Simulation summary

Task: estimate the GW (G₀W₀@HSE06) result for Bi₂Te₂O₇ in C2/m.
Answer: theoretical VBM–CBM gap 4.15 eV

Task: estimate the DFT-r2SCAN result for the MgYbGe(1 0 0) surface in Pnma (10.8 Å film).
Answer: average distance from each atom to its closest neighbor 2.831 angstrom, slab thickness between the outermost nuclei 10.21 angstrom and minimum interatomic distance 2.687 angstrom

Q: What does r2SCAN+D3(BJ) give for AgLiCs₂Br₄ in P4mm?
A: The V/N is 34.0 Å3/atom.

Q: What does DFT-PBEsol give for Ga₂Co₄Mn₂C in I4/mmm?
A: The lowest zone-center optical phonon frequency (negative if imaginary) is 101.3 cm^-1.

Task: estimate the mBJ result for Ge₂Si₉C in Cm.
Answer: theoretical largest gap near EF 1.045 eV and theoretical ε(lowest unoccupied) − ε(highest occupied) 1.045 eV

Task: estimate the PET-OMat-S (machine-learned potential) result for Ge3Bi12Si2Te19 in Cm (close pair) (remark: doubtful: it includes the strain energy of another functional's geometry).
Answer: defect pairing energy (negative when pairing is favourable) -0.490 eV

Task: estimate the HISS result for B incorporated on the C sublattice (B(C)) (site 2 of 6) in V₂TiTa₃C₆ in P3m1 (1 in 24) (remark: doubtful: the cells may differ in a second way, such as a distortion that only some of them made, so their differences needn't come from the stated change).
Answer: density of electronic states g(E) within roughly 0.4 eV on either side of the Fermi level 0.255 states/eV per atom

Task: estimate the r2SCAN+D3(BJ) result for the PdBaCl₄(0 1 0) surface in Pbcn (12.4 Å film).
Answer: specific surface energy 0.34 J m-2

Q: What does HISS+SOC give for the wolframite-type gallium tantalate(0 1 0) surface (5.6 Å film) (remark: doubtful: it includes the strain energy of another functional's geometry)?
A: The specific surface energy is 0.75 J m-2.

Task: estimate the DFT-PBEsol result for GaAl₅NP₃As₂ in Pm.
Answer: V/N 19.2 Å3/atom

Task: estimate the PET-OMat-S (machine-learned potential) result for Na substituting for Mo in Mo2GaC MAX phase in P63/mmc (1 in 16).
Answer: energy of substitution 1.41 eV

Q: What does vdW-DF2 give for the GaRh₂Ta(1 1 0) surface in P4/mmm (8.1 Å film)?
A: The density of electronic states g(E) within roughly 0.2 eV on either side of the Fermi level is 0.778 states/eV per atom.

Q: What does HSE12+SOC give for the (110) surface of BaSiF6 in Fm-3m (9.0 Å film)?
A: The ionisation energy is 9.24 eV.

Q: What does DFT-PBEsol give for Zr substituting for Ga in chalcopyrite AgGaS2 in I-42d (25% Zr) (remark: doubtful: the moment doesn't fit the electron count, so bands are partly filled on this k-mesh)?
A: The total magnetic moment per cell is 0.762 μ_B and the largest atomic spin magnetic moment is 0.319 μ_B.

Q: What does PET-MAD-S 1.6 (machine-learned potential) give for neutral interstitial Si (Siᵢ) in Ga₅Ba₅Si in P6̄m2 (33-atom cell, from the pure elements)?
A: The formation enthalpy is 0.21 eV.

Task: estimate the DFT-r2SCAN result for Co₄TiMg₃ in P4/mmm.
Answer: a 4.175 angstrom, cell parameter along the c axis 5.973 angstrom, theoretical density 5.686 g/cm³, average distance from each atom to its closest neighbor 2.548 angstrom and average distance d_avg from Co to the 14 nearest atoms 2.737 angstrom

Task: estimate the MS1 result for P substituting for As (next to 4 In) in In7GaAs8 in I-4m2 (1 in 16) (remark: doubtful: it includes the strain energy of another functional's geometry).
Answer: energy of substitution 0.03 eV

Task: estimate the HLE16 result for In2SnSiO6 in P31m.
Answer: 193 nm extinction coefficient 0.553, directionally averaged long-wavelength refractive index 1.844 and birefringence (ne − no) 0.147

Q: What does HISS give for a neutral Pb-on-Cd antisite defect (PbCd) (site 4 of 5) in Cd₅PbS₃Te₃ in Cm (36-atom cell)?
A: The theoretical largest gap near EF is 2.016 eV and the theoretical ε(lowest unoccupied) − ε(highest occupied) is 2.016 eV.

Q: What does DFT-HSE06 give for ScPd7Ga2 in I4/mmm?
A: The density of electronic states g(E) within roughly 0.4 eV on either side of the Fermi level is 0.155 states/eV per atom.

Q: What does DFT-PBEsol give for InGeTe₂ in R3̄m?
A: The V/N is 27.2 Å3/atom.

Task: estimate the mBEEF result for a nanosheet of vanadium disulfide in Cmce (3 layers) (remark: doubtful).
Answer: ionisation energy 6.01 eV

Q: What does DFT-HSE06 give for HgAg₂GeSSe₃ in Cm?
A: The theoretical largest gap near EF is 0.754 eV and the theoretical ε(lowest unoccupied) − ε(highest occupied) is 0.754 eV.

Task: estimate the HSE12s result for a neutral Zr interstitial in Sc3Zr3MnAs2 in P31m (27-atom cell).
Answer: density of electronic states g(E) within roughly 0.4 eV on either side of the Fermi level 0.640 states/eV per atom